According to SevenNet-0 (machine-learned potential), Al$_{2}$B$_{3}$N$_{3}$P$_{2}$ (Cm) (remark: without LO-TO splitting) has a highest phonon wavenumber at q = 0 (without LO–TO splitting) of 970 cm-1.